DFT results

Q: What does DFT-LDA give for iron incorporated on the cobalt sublattice in CoCuSi4 (space group R-3m) (1 out of 4)?
A: The density of states within about 0.4 eV of the Fermi level is 0.294 states/eV per atom.

Q: What does DFT (r2SCAN) give for aluminum incorporated on the iron sublattice (site 5 of 6) in Fe3CoPdNi (space group P4mm) (dopant: Al, 16.7%)?
A: The density of states within about 0.4 eV of the Fermi level is 0.638 states/eV per atom, the spin polarisation near the Fermi level is -57.14 %, the net spin moment of the cell is 19.81 μB and the largest spin moment on one atom is 3.156 μB.

Q: What does DFT (r2SCAN) give for Ru4PdNi3Si4 (space group Pm)?
A: The density of states within about 0.4 eV of the Fermi level is 0.672 states/eV per atom.

Task: estimate the DFT (r2SCAN) result for phosphorus incorporated on the oxygen sublattice in Hf6O (space group P-31c) (1 out of 6).
Answer: density of states within about 0.4 eV of the Fermi level 0.524 states/eV per atom

Q: What does DFT (r2SCAN) give for a neutral Ta vacancy (site 2 of 2) in Ta3NbC4 (space group P-6m2) (32-atom cell) (remark: doubtful)?
A: The density of states within about 0.4 eV of the Fermi level is 0.280 states/eV per atom.

Task: estimate the DFT-LDA result for copper incorporated on the nickel sublattice in PtNiGe (space group Pmmn) (dopant: Cu, 25%).
Answer: density of states within about 0.4 eV of the Fermi level 0.435 states/eV per atom

Task: estimate the DFT (PBEsol) result for neutral aluminum on the palladium site in delta-Pd2Al3 (space group P-3m1) (calculated in a cell of 30 atoms).
Answer: density of states within about 0.4 eV of the Fermi level 0.214 states/eV per atom

Q: What does DFT (r2SCAN) give for a neutral silicon monovacancy (site 3 of 4) in PtPd2NiSi4 (space group Pm) (calculated in a cell of 32 atoms)?
A: The density of states within about 0.4 eV of the Fermi level is 0.253 states/eV per atom.

Task: estimate the DFT (PBEsol) result for a neutral germanium monovacancy in CaAl2CGe (space group P3m1) (calculated in a cell of 30 atoms).
Answer: density of states within about 0.4 eV of the Fermi level 0.265 states/eV per atom

Q: What does revPBE give for P substituting for Te (next to 1 Hf and 2 Pt) in a sheet of HfPtSe3Te (16.7% P)?
A: The density of states within about 0.4 eV of the Fermi level is 0.161 states/eV per atom.

Task: estimate the vdW-DF-cx result for 1T-VS2.
Answer: density of states within about 0.4 eV of the Fermi level 0.623 states/eV per atom

Q: What does DFT (r2SCAN) give for Bi2P2Te2S (space group P2/m)?
A: The density of states within about 0.4 eV of the Fermi level is 0.349 states/eV per atom.

Q: What does LDA (VWN) give for Pt2SSe3 (space group P3m1)?
A: The density of states within about 0.4 eV of the Fermi level is 0.241 states/eV per atom.

Q: What does DFT-LDA give for a neutral Nb-on-Mo antisite in Nb2MoN3 (space group P-6m2) (24-atom cell)?
A: The density of states within about 0.4 eV of the Fermi level is 0.239 states/eV per atom.

Q: What does PBE+D3(BJ) give for NaO3 (space group I4/mcm) (remark: doubtful)?
A: The density of states within about 0.4 eV of the Fermi level is 0.555 states/eV per atom.

Task: estimate the DFT (PBEsol) result for mäkinenite (NiSe).
Answer: density of states within about 0.4 eV of the Fermi level 0.535 states/eV per atom

Q: What does DFT (r2SCAN) give for Cd substituting for Zn (10-fold site) in Lu2Zn17 (space group R-3m) (1 in 34)?
A: The density of states within about 0.4 eV of the Fermi level is 0.215 states/eV per atom.

Q: What does DFT (PBE) give for ZrSnS4 (space group P2/m)?
A: The density of states within about 0.4 eV of the Fermi level is 0.121 states/eV per atom.

Task: estimate the DFT (r2SCAN) result for a neutral titanium monovacancy (site 1 of 2) in Hf2Ti4C3N3 (space group C2) (calculated in a cell of 36 atoms).
Answer: density of states within about 0.4 eV of the Fermi level 0.215 states/eV per atom

Task: estimate the DFT (PBEsol) result for a neutral nitrogen monovacancy (next to 2 Hf and 4 Ti) in ordered Hf0.25Zr0.25Ti0.5N (space group Pmmm) (calculated in a cell of 32 atoms).
Answer: density of states within about 0.4 eV of the Fermi level 0.391 states/eV per atom

Task: estimate the DFT (PBEsol) result for a substitutional zirconium impurity in Ta (space group Im-3m) (dopant: Zr, 6.25%).
Answer: density of states within about 0.4 eV of the Fermi level 1.317 states/eV per atom

Q: What does DFT (PBEsol) give for CSi7 (space group R3)?
A: The density of states within about 0.4 eV of the Fermi level is 0.163 states/eV per atom.

Q: What does DFT (PBE) give for HfMoCN (space group P3m1)?
A: The density of states within about 0.4 eV of the Fermi level is 0.373 states/eV per atom.

Q: What does DFT (PBEsol) give for a neutral In vacancy (site 2 of 5) in Au4In7Sb (space group Amm2) (24-atom cell)?
A: The density of states within about 0.4 eV of the Fermi level is 0.363 states/eV per atom.

Q: What does DFT (PBEsol) give for neutral aluminum on the yttrium site in YAl2Ge2 (space group P-3m1) (calculated in a cell of 30 atoms)?
A: The density of states within about 0.4 eV of the Fermi level is 0.289 states/eV per atom.

Q: What does DFT (PBEsol) give for hafnium incorporated on the titanium sublattice (10-fold site) in ordered Zr0.5Ti0.5GeSi (space group P2) (dopant: Hf, 16.7%)?
A: The density of states within about 0.4 eV of the Fermi level is 0.367 states/eV per atom.

Q: What does RPBE give for tantalum incorporated on the molybdenum sublattice in ReMoO6 (space group P4mm) (1 out of 4)?
A: The density of states within about 0.4 eV of the Fermi level is 0.153 states/eV per atom.

Q: What does DFT (PBE) give for tantalum incorporated on the tin sublattice in ordered Sn0.25Si0.25Ge0.5 (space group P3m1) (1 out of 9)?
A: The density of states within about 0.4 eV of the Fermi level is 0.182 states/eV per atom.

Q: What does WC give for Na2SnBi5 (space group I4/mmm)?
A: The density of states within about 0.4 eV of the Fermi level is 0.529 states/eV per atom.

Task: estimate the rSCAN result for neutral gallium on the indium site (site 2 of 2) in In2GaSb3 (space group P3m1) (biaxially strained by +2% in the (0001) plane ({111} in cubic notation), cell of 24 atoms) (remark: doubtful).
Answer: density of states within about 0.4 eV of the Fermi level 0.042 states/eV per atom

Task: estimate the DFT (PBE) result for nitrogen incorporated on the oxygen sublattice in La6In2CO (space group P4/mmm) (1 out of 4).
Answer: density of states within about 0.4 eV of the Fermi level 0.661 states/eV per atom

Q: What does RPBE give for Cu2Al3 (space group P-3m1)?
A: The density of states within about 0.4 eV of the Fermi level is 0.283 states/eV per atom.